Computed values

compound, space group, method, Debye temperature from elastic constants [K]
matlockite-type BaFBr, -, DFT (PBEsol), 216.0
PdTi, P4/mmm, DFT (PBEsol), 377.3